According to LDA, MgZnO₂ (space group P3m1) (+3% (0001) biaxial strain) has a strain normal to the (0001) plane of -4.767 %.

According to rVV10, WMoS₂Te₂ (space group P6̄m2) (ε_biax = +1.6% in the (0001) plane, all other strains zero) (remark: without LO-TO splitting) has a top optical phonon of 396 cm⁻¹.

At the Stillinger-Weber (force field) level, Cd₄ZnHgTe₆ (space group Pm) (+1.5% [010] uniaxial strain) shows a volume of 33.1 Å³ per atom.

At the PBE+D3(BJ) level, InGa₃TeSe₃ (space group P3m1) (ε_biax = +3% in the (0001) plane, all other strains zero) shows an energy relative to the unstrained cell of 12.97 meV/atom and a mean in-plane stress, positive in tension of 2.493 GPa.